crystal	system	theory	remark	result
Ti-doped polar orthorhombic HfO2 (Pca2₁) with Ti on 6.25% of cation sites	(111)-oriented film at +3% biaxial strain, single Hf30Ti2O64 special quasirandom structure, lowest unconstrained polarization-switching path found for 32 formula units	r2SCAN+rVV10	not checked against measurements; the saddle is unconfirmed	switching barrier 24.2 meV per formula unit
polar o-HfO2 with 3.12% of the cations replaced by Cd and 1.56% of the O sites left vacant as compensation	stress-free, single Hf31CdO63 special quasirandom structure, collective polarization reversal through the nonpolar tetragonal intermediate	DFT (PBEsol)	not checked against measurements	switching barrier 65.3 meV per formula unit; energy of the reversed state relative to the start, with the dopants left in place 11.1 meV per formula unit; spontaneous polarization (half the charge switched along c) 50.4 μC/cm²